Calculated properties

| Crystal | System | Theory | Remark | net number of Ru atoms deposited per unit area per cycle at 100 °C [atoms/nm²] |
|---|---|---|---|---|
| Ru(TMM)(CO)3/O2/CH3OH ABC-type thermal ALD process for Ru on Ru(0001) | doses: 10 Pa for 2 s then 100 Pa for 10 s then 100 Pa for 10 s, with 5 s purges, tmm: trimethylenemethane | a mean-field microkinetic model on RPBE//rev-vdW-DF2 (worse than guessing on published processes) | this model missed its lab check; the model has no sink for the precursor's carbon, so any that stays limits growth; no growth of Ru, with solid RuO2 favoured; that may be false, as this functional puts deposition too far uphill | 0.00 |